Relaxed structures from a DFT study of a vacancy of Al at the 180° domain wall on (21-30) in wurtzite AlN

They can include metastable forms and reference structures, such as a clean host or a free molecule. Learned potentials proposed many of the starting structures, and made any amorphous part.

The defect with the wall at one place (Al161N162, charge -3), relaxed in r2SCAN+rVV10:
323
Lattice="14.9181 0 0 0 8.2116 0 -0.0002 2.931 27.5021" pbc="T T T"
N 2.645 0.241 0.376
N 7.615 0.241 0.374
N 12.589 0.242 0.377
Al 4.56 0.255 0.384
Al 9.53 0.255 0.384
Al 14.504 0.256 0.387
N 0.157 1.987 0.717
Al 2.073 1.971 0.723
N 5.128 1.988 0.716
Al 7.044 1.972 0.721
N 10.1 1.987 0.715
Al 12.016 1.972 0.722
N 2.638 5.527 1.396
Al 4.558 5.532 1.411
N 7.608 5.527 1.394
Al 9.529 5.532 1.409
N 12.582 5.529 1.395
Al 14.502 5.533 1.411
N 0.168 7.282 1.711
Al 2.054 7.274 1.709
N 5.14 7.282 1.712
Al 7.026 7.274 1.706
N 10.111 7.281 1.71
Al 11.998 7.274 1.707
N 2.649 2.591 2.39
Al 4.539 2.59 2.392
N 7.621 2.591 2.388
Al 9.512 2.59 2.39
N 12.594 2.592 2.388
Al 14.485 2.591 2.391
N 0.163 4.344 2.723
Al 2.054 4.349 2.731
N 5.135 4.343 2.728
Al 7.026 4.348 2.728
N 10.107 4.344 2.725
Al 11.998 4.349 2.727
N 2.642 7.868 3.399
Al 4.538 7.87 3.416
N 7.614 7.868 3.397
Al 9.511 7.87 3.413
N 12.586 7.868 3.396
Al 14.484 7.871 3.414
N 0.155 1.417 3.736
N 5.128 1.417 3.74
N 10.1 1.416 3.737
Al 2.052 1.414 3.755
Al 7.025 1.414 3.752
Al 11.999 1.414 3.752
N 2.641 4.933 4.416
Al 4.536 4.932 4.434
N 7.613 4.933 4.413
Al 9.51 4.933 4.429
N 12.584 4.934 4.411
Al 14.482 4.934 4.427
N 0.153 6.694 4.747
N 10.098 6.693 4.749
Al 2.051 6.693 4.768
N 5.127 6.693 4.753
Al 7.025 6.693 4.764
Al 11.998 6.694 4.764
N 2.639 2 5.432
Al 4.535 2.001 5.449
N 7.613 2.001 5.429
Al 9.511 2 5.445
N 12.584 2.001 5.428
Al 14.483 2.001 5.446
N 0.152 3.76 5.751
Al 2.048 3.76 5.789
N 5.127 3.759 5.769
Al 7.023 3.76 5.782
N 10.097 3.759 5.761
Al 11.995 3.76 5.782
N 2.639 7.28 6.445
N 7.612 7.28 6.441
N 12.582 7.28 6.44
Al 4.534 7.279 6.466
Al 9.51 7.281 6.461
Al 14.482 7.281 6.463
N 0.15 0.827 6.777
Al 2.045 0.828 6.809
N 5.126 0.826 6.785
Al 7.023 0.827 6.803
N 10.099 0.827 6.78
Al 11.999 0.828 6.805
N 2.64 4.345 7.461
Al 4.532 4.344 7.485
N 7.614 4.348 7.453
Al 9.512 4.346 7.475
N 12.577 4.347 7.451
Al 14.476 4.345 7.465
N 0.15 6.098 7.78
Al 2.045 6.103 7.822
N 5.128 6.104 7.798
Al 7.024 6.106 7.815
N 10.096 6.105 7.791
Al 11.995 6.104 7.816
N 2.637 1.414 8.48
Al 4.53 1.414 8.502
N 7.618 1.414 8.473
Al 9.517 1.416 8.498
N 12.582 1.413 8.477
Al 14.487 1.416 8.509
N 0.144 3.183 8.772
N 5.133 3.17 8.811
Al 7.025 3.173 8.828
N 10.099 3.176 8.802
Al 12.002 3.176 8.843
Al 2.031 3.174 8.851
N 2.643 6.692 9.49
Al 4.534 6.692 9.517
N 7.617 6.695 9.483
Al 9.515 6.691 9.51
N 12.575 6.685 9.485
Al 14.477 6.671 9.507
N 0.146 8.409 9.796
N 5.136 8.45 9.825
N 10.098 8.446 9.826
Al 7.029 8.453 9.85
Al 12.003 8.448 9.859
Al 2.032 8.451 9.861
N 2.667 3.768 10.504
Al 4.543 3.759 10.534
N 7.612 3.765 10.489
Al 9.512 3.76 10.525
N 12.577 3.765 10.507
Al 14.486 3.734 10.552
N 0.154 5.511 10.832
N 5.139 5.522 10.846
N 10.093 5.525 10.848
Al 2.043 5.508 10.864
Al 7.03 5.52 10.857
Al 11.997 5.516 10.873
N 2.668 9.02 11.523
Al 4.54 9.042 11.54
N 7.609 9.033 11.526
Al 9.513 9.048 11.541
N 12.586 9.026 11.523
Al 14.494 9.059 11.533
N 0.212 2.509 11.671
N 10.092 2.574 11.813
Al 1.997 2.575 11.869
N 5.138 2.585 11.866
Al 7.041 2.595 11.885
Al 12.017 2.579 11.903
N 2.654 6.087 12.541
N 7.62 6.122 12.524
N 12.578 6.126 12.535
Al 4.53 6.091 12.565
Al 9.516 6.126 12.566
Al 14.48 6.067 12.57
N 0.18 7.852 12.842
Al 2.057 7.844 12.878
N 5.114 7.855 12.881
Al 7.001 7.858 12.894
N 10.115 7.885 12.89
Al 12.013 7.887 12.916
N 7.683 3.218 13.498
N 12.209 3.139 13.606
N 2.63 3.156 13.567
Al 4.536 3.161 13.596
Al 9.69 3.184 13.581
Al 1.949 4.893 13.853
N 5.143 4.918 13.871
Al 7.072 4.911 13.857
Al 12.067 4.909 13.881
N 10.082 4.994 13.897
N 0.124 5.057 13.928
Al 14.577 8.343 14.558
N 7.581 8.386 14.555
N 12.642 8.448 14.571
N 2.599 8.488 14.566
Al 4.563 8.521 14.56
Al 9.52 8.469 14.569
Al 1.882 2.005 14.846
N 5.213 2 14.88
Al 7.404 2.013 14.916
Al 12.918 2.094 14.875
N 9.586 2.014 15.009
N 14.881 1.88 15.073
Al 5.224 5.522 15.637
Al 0.249 5.499 15.657
N 2.19 5.503 15.669
N 7.145 5.497 15.667
Al 10.223 5.536 15.656
N 12.125 5.529 15.683
Al 2.729 7.241 15.971
Al 7.717 7.227 15.983
N 4.65 7.263 15.984
N 9.634 7.257 16.02
Al 12.71 7.255 15.996
N 14.613 7.219 16.069
Al 5.282 2.583 16.622
Al 10.275 2.565 16.588
N 12.196 2.575 16.632
Al 0.242 2.578 16.745
N 2.144 2.587 16.667
N 7.163 2.603 16.721
Al 2.767 4.322 16.954
N 4.657 4.329 16.988
Al 7.775 4.328 16.973
N 9.665 4.332 17.002
Al 12.716 4.343 16.98
N 14.595 4.333 17.046
Al 5.253 7.872 17.634
Al 0.285 7.866 17.678
N 2.176 7.868 17.68
N 7.148 7.87 17.676
Al 10.237 7.871 17.656
N 12.123 7.865 17.694
Al 2.766 9.628 17.965
N 4.658 9.624 17.995
Al 7.775 9.627 17.986
N 9.67 9.628 18.017
Al 12.714 9.622 17.997
N 14.599 9.602 18.091
Al 0.29 4.934 18.691
N 2.187 4.928 18.693
Al 5.262 4.926 18.654
N 7.16 4.936 18.689
Al 10.234 4.93 18.672
N 12.127 4.931 18.706
Al 2.773 6.687 19.003
N 4.672 6.689 19.019
Al 7.744 6.692 19.007
N 9.641 6.692 19.035
Al 12.721 6.688 19.02
N 14.616 6.687 19.06
Al 0.291 10.207 19.727
N 2.188 10.209 19.707
Al 5.262 10.206 19.669
N 7.161 10.205 19.707
Al 10.235 10.213 19.689
N 12.128 10.214 19.719
Al 2.776 3.756 20.021
N 4.675 3.755 20.037
Al 7.744 3.756 20.019
N 9.64 3.759 20.049
Al 12.721 3.758 20.033
N 14.618 3.757 20.067
Al 0.289 7.278 20.721
N 2.188 7.277 20.724
Al 5.259 7.275 20.694
N 7.156 7.278 20.722
Al 10.231 7.279 20.706
N 12.128 7.279 20.732
Al 2.777 9.037 21.039
Al 7.745 9.037 21.043
N 4.674 9.036 21.053
N 9.642 9.037 21.066
Al 12.718 9.038 21.05
N 14.616 9.033 21.09
Al 0.289 4.346 21.735
N 2.187 4.344 21.738
Al 5.259 4.342 21.714
N 7.155 4.344 21.734
Al 10.23 4.345 21.722
N 12.128 4.346 21.745
Al 2.774 6.103 22.06
N 4.671 6.103 22.07
Al 7.743 6.103 22.058
N 9.641 6.104 22.078
Al 12.717 6.104 22.067
N 14.616 6.103 22.09
Al 5.256 9.622 22.735
Al 10.228 9.624 22.743
Al 0.286 9.623 22.758
N 2.186 9.623 22.755
N 7.155 9.623 22.754
N 12.127 9.625 22.761
Al 2.774 3.172 23.075
N 4.67 3.172 23.087
Al 7.743 3.172 23.072
N 9.639 3.173 23.092
Al 12.717 3.173 23.08
N 14.615 3.173 23.101
Al 0.284 6.691 23.764
N 2.182 6.688 23.768
Al 5.256 6.69 23.751
N 7.153 6.687 23.765
Al 10.227 6.691 23.756
N 12.125 6.689 23.772
Al 2.772 8.446 24.093
N 4.668 8.448 24.104
Al 7.742 8.446 24.091
N 9.638 8.449 24.109
Al 12.715 8.447 24.097
N 14.613 8.448 24.119
Al 0.283 3.758 24.785
N 2.175 3.761 24.779
Al 5.254 3.756 24.775
N 7.146 3.761 24.776
Al 10.226 3.757 24.779
N 12.118 3.762 24.782
Al 2.77 5.515 25.117
N 4.66 5.514 25.116
Al 7.74 5.515 25.115
N 9.631 5.514 25.118
Al 12.714 5.515 25.12
N 14.605 5.514 25.124
Al 0.283 9.043 25.806
N 2.17 9.035 25.795
Al 5.254 9.042 25.798
N 7.141 9.035 25.793
Al 10.226 9.043 25.8
N 12.113 9.036 25.797
Al 2.752 10.785 26.098
N 4.672 10.789 26.109
Al 7.722 10.785 26.095
N 9.642 10.789 26.11
Al 12.696 10.785 26.099
N 14.617 10.789 26.114
Al 0.265 6.134 26.79
N 2.181 6.117 26.791
Al 5.236 6.133 26.785
N 7.151 6.117 26.789
Al 10.208 6.133 26.786
N 12.123 6.119 26.792
Al 2.75 7.85 27.124
Al 7.72 7.85 27.122
N 4.665 7.864 27.13
N 9.635 7.864 27.13
Al 12.694 7.85 27.124
N 14.609 7.864 27.133
